1. the reaction CH3C(CH)NH2* → CH3C(C)NH2* + H* on Co/Si-terminated CoSi2(110): optB88-vdW//rev-vdW-DF2 (remark: the same calculation in rev-vdW-DF2 missed its lab check) activation energy (Ea) relative to the adsorbed reactant state 1.28 eV
2. the reaction HI* → H* + I* on Ru(0001) precovered with 2.0 CH2CHCHCH2 per nm², 1.02 nm² cell: RPBE//rev-vdW-DF2 activation energy (Ea) relative to the adsorbed reactant state 0.30 eV, activation energy of the reverse reaction from the separately adsorbed products 2.64 eV
3. H atom transfer from adsorbed CH3CH(CH3)NCCH3 to the Al-terminated Ni2Al3(10-11) surface, leaving CH3C(CH3)NCCH3*: RPBE//rev-vdW-DF2 activation energy (Ea) relative to the adsorbed reactant state 1.15 eV
4. reaction Al(CH3)3* → Al(CH3)2* + CH3* on Al-terminated γ-TiAl(110) precovered with 8.8 CH3 per nm², surface cell area 1.37 nm²: r2SCAN+rVV10//rev-vdW-DF2 (remark: the same calculation in rev-vdW-DF2 missed its lab check on clean surfaces' barriers; the surface itself rearranges; an adsorbed state may be short-lived; it may split as it lands; the layer has a lower arrangement that the search missed; the saddle has no imaginary mode on a rigid slab; the layer rearranges into a higher form than its reference, and a lower one may exist; the search may have missed a lower arrangement of the layer; may include a further rebuilding of the surface; the layer is metastable; the slab's lower magnetic state isn't used) activation energy (Ea) relative to the adsorbed reactant state 1.53 eV
5. reaction AlH3(N(CH3)3)* → AlH3* + N(CH3)3* on Al-terminated Al3Ti(110) precovered with 15.0 F per nm², surface cell area 1.4 nm²: rev-vdW-DF2 (remark: this method missed its lab check on clean surfaces' barriers; the surface itself rearranges; the layer rearranges into a lower form than its reference; an adsorbed state may be short-lived; it may split as it lands; counts from the reactant's rearranged layer; may include a further rebuilding of the surface) activation energy (Ea) relative to the adsorbed reactant state 1.41 eV
6. reaction Hacac* → acac* + H* on Al/Cu-terminated θ-CuAl2(101), Hacac: acetylacetone (enol), acac: acetylacetonate: optB88-vdW//rev-vdW-DF2 (remark: the same calculation in rev-vdW-DF2 missed its lab check) activation energy (Ea) relative to the adsorbed reactant state 0.46 eV, apparent activation energy relative to the gas-phase reactant -0.96 eV
7. NbBr5(ads) → NbBr4(ads) + Br(ads) on NbSi2(10-12) (Si termination, H precoverage 9.8 nm⁻²), surface cell area 1.53 nm²: r2SCAN+rVV10//rev-vdW-DF2 (remark: the same calculation in rev-vdW-DF2 missed its lab check on clean surfaces' barriers; the surface itself rearranges; the layer rearranges into a higher form than its reference, and a lower one may exist; it may split as it lands) activation energy (Ea) relative to the adsorbed reactant state 0.12 eV
8. reaction Ni(iPr-amd)2* → Ni(CH3CH(CH3)NC(CH2)NCH(CH3)CH3)(iPr-amd)* + H* on Ni/Si-terminated NiSi(111) precovered with 3.9 CH3 per nm², 1.54 nm² cell, iPr-amd: N,N'-diisopropylacetamidinate: optB88-vdW//rev-vdW-DF2 (remark: the same calculation in rev-vdW-DF2 missed its lab check on clean surfaces' barriers; an adsorbed state may be short-lived; the surface itself rearranges; the layer rearranges into a higher form than its reference, and a lower one may exist) activation energy (Ea) relative to the adsorbed reactant state 1.63 eV
9. Ru(CO)4* → Ru(CO)3* + CO* on Si-precovered (14.4 nm⁻²) Ru/Si-terminated CsCl-type RuSi(110), surface cell area 0.97 nm²: optB88-vdW//rev-vdW-DF2 (remark: the same calculation in rev-vdW-DF2 missed its lab check on clean surfaces' barriers; an adsorbed state may be short-lived) activation energy (Ea) relative to the adsorbed reactant state 0.37 eV
10. the reaction CH3OH* → CH3* + OH* on Mo(321) precovered with 9.0 CO per nm², 1.11 nm² cell: r2SCAN+rVV10//rev-vdW-DF2 (remark: the same calculation in rev-vdW-DF2 missed its lab check on clean surfaces' barriers; the layer has a lower arrangement that the search missed; the search may have missed a lower arrangement of the layer; the barrier may be too low, as DFT didn't follow the whole path) activation energy (Ea) relative to the adsorbed reactant state 1.47 eV, apparent activation energy relative to the gas-phase reactant 0.30 eV
11. the reaction MoO2* → MoO* + O* on Si-terminated Mo5Si3(110): r2SCAN+rVV10//rev-vdW-DF2 (remark: the same calculation in rev-vdW-DF2 missed its lab check; the saddle has no imaginary mode on a rigid slab) activation energy (Ea) relative to the adsorbed reactant state 0.36 eV
12. reaction Hf(NH2)Cp2Cl2* → HfCp2(NH)Cl2* + H* on Hf/N-terminated HfN(100): r2SCAN+rVV10//rev-vdW-DF2 (remark: the same calculation in rev-vdW-DF2 missed its lab check; an adsorbate's ring lies on the surface, and has nearly left its metal) activation energy (Ea) relative to the adsorbed reactant state 0.90 eV
13. dissociation of SiBrCl2* into SiBrCl* and Cl* on the Si-terminated HfSi(210) surface (lattice parameters b < c < a): optB88-vdW//rev-vdW-DF2 (remark: the same calculation in rev-vdW-DF2 missed its lab check) activation energy (Ea) relative to the adsorbed reactant state 0.08 eV
14. the reaction CHCOH* → CHCO* + H* on Al/Ru-terminated RuAl(110): rev-vdW-DF2 (remark: this method missed its lab check) activation energy (Ea) relative to the adsorbed reactant state 0.90 eV, apparent activation energy relative to the gas-phase reactant -2.52 eV
15. Rh(CF3C(O)CC(CF3)O)(CO)2(ads) → Rh(CO)2(ads) + CF3C(O)CC(CF3)O(ads) on Rh(211): rev-vdW-DF2 (remark: this method missed its lab check; the barrier may be too low, as DFT didn't follow the whole path) activation energy (Ea) relative to the adsorbed reactant state 0.77 eV
16. the reaction AlH2I* → AlHI* + H* on Al-terminated NiAl(100): RPBE//rev-vdW-DF2 activation energy (Ea) relative to the adsorbed reactant state 0.33 eV, apparent activation energy relative to the gas-phase reactant -1.77 eV
17. the reaction Al(iPr-amd)(CH3)* → Al(iPr-amd)* + CH3* on Al/Cu-terminated η2-CuAl(001) (axes b < c < a), iPr-amd: N,N'-diisopropylacetamidinate: rev-vdW-DF2 (remark: this method missed its lab check; the barrier may be far too high, as the path may not begin at the reactant's lowest pose) activation energy (Ea) relative to the adsorbed reactant state 1.17 eV
18. decomposition of surface-bound CH3C to surface-bound CH2C and hydrogen adatom on Ir(100): rev-vdW-DF2 (remark: this method missed its lab check) activation energy (Ea) relative to the adsorbed reactant state 0.80 eV
19. SiBrCl3* ⟶ SiCl3* + Br* on the Si-terminated ZrSi2(021) surface (c < a < b): RPBE//rev-vdW-DF2 (remark: DFT didn't follow the whole path; the reactant is unbound in this method, so this means little) activation energy (Ea) relative to the adsorbed reactant state 0.62 eV
20. SiH2Cl2(ads) → SiH2Cl(ads) + Cl(ads) on RhSi(011) (MnP structure, b < a < c), Si termination, Si precoverage 12.6 nm⁻², surface cell area 1.58 nm²: rev-vdW-DF2 (remark: this method missed its lab check on clean surfaces' barriers; the search may have missed a lower arrangement of the layer) activation energy (Ea) relative to the adsorbed reactant state 0.55 eV, apparent activation energy relative to the gas-phase reactant 0.13 eV
21. reaction TaCp(CO)3* → TaCp(CO)2* + CO* on N-terminated ε-TaN(10-11): RPBE//rev-vdW-DF2 (remark: the saddle has no imaginary mode on a rigid slab; an earlier saddle may be higher) activation energy (Ea) relative to the adsorbed reactant state 0.11 eV
22. decomposition of surface-bound CH3C(CH2)OH to surface-bound CH3C(CH2)O and hydrogen adatom on Pt(111): rev-vdW-DF2 (remark: this method missed its lab check) activation energy (Ea) relative to the adsorbed reactant state 0.64 eV, apparent activation energy relative to the gas-phase reactant -0.87 eV
23. scission of SiH3N(CH3)2* into N(CH3)2* and SiH3* on Si-terminated TiSi2 (111) in the C54 structure, precovered with 5.9 I atoms per nm², surface cell area 1.36 nm²: RPBE//rev-vdW-DF2 (remark: an adsorbed state may be short-lived; the layer has a lower arrangement that the search missed; the surface itself rearranges; the reactant is unbound in this method, so this means little) activation energy (Ea) relative to the adsorbed reactant state 1.51 eV
24. the reaction Sc(Me-amd)Cp2* → Sc(cyclo[CCHCHCHCH])(Me-amd)(Cp)* + H* on Sc/Si-terminated ScSi(010) (axes c < a < b), Me-amd: N,N'-dimethylacetamidinate: RPBE//rev-vdW-DF2 (remark: an adsorbate's ring lies on the surface, and has nearly left its metal) activation energy (Ea) relative to the adsorbed reactant state 0.95 eV